DFT results

SiBr2Cl (space group C2/m), P = 1 GPa; DD-r²SCANH; calculated smallest direct gap 7.068 eV
tetragonal barium plumbate (space group I4/mcm), (100) biaxial strain, ε = -1%; PBE0; calculated smallest direct gap 1.056 eV; energy relative to the unstrained cell 2.266 meV/atom; mean in-plane stress, positive in tension -2.395 GPa
BaBiAsO6 (space group P312), on the lattice of SrBiAsO6; PBEsol; static dielectric constant 12.4
PH2F3 (space group Cmcm); HSE06+D3; lattice constant c 6.164 Å; density 2.130 g/cm³; mean distance to the nearest neighbour 1.497 Å; shortest distance from H to its first shell of neighbours 1.382 Å; longest distance from H to its first shell of neighbours 1.382 Å